Formula	Symmetry	Case	Method	ω at 50% κph accumulation [cm⁻¹]	ω at 90% κph accumulation [cm⁻¹]
artroeite (PbAl(OH)2F3)	-	at 300 K	r²SCAN+rVV10	35	190
ordered Hf0.5Ti0.5N	P4/mmm	at 300 K	DFT-r2SCAN	120	178